Within optB86b-vdW, Na2MgSn [P63/mmc] is found to have a net magnetic moment μ of 0.0 μB/atom.
Within r2SCAN+rVV10, monoclinic Rb7O3 (001) [P2/m] is found to have a WF of 1.9 eV.